DFT results

[HSE06 hybrid DFT] MgRh4Se8 (F-43m), (001) surface, 5.2 Å film (remark: doubtful: it includes the strain energy of another functional's geometry): surface energy = 0.51 J/m2
[r2SCAN+SOC] Au3AgSn2(100) (No. 63), slab thickness = 12.0 Å (remark: doubtful: it includes the strain energy of another functional's geometry): surface energy = 0.62 J/m2
[DFT (PBEsol)] Mg3ZrAu2 (Pmc21), (110) surface, 8.1 Å film: surface energy = 1.27 J/m2
[DFT (PBEsol)] SrInP(100) (No. 62), slab thickness = 7.4 Å: surface energy = 0.82 J/m2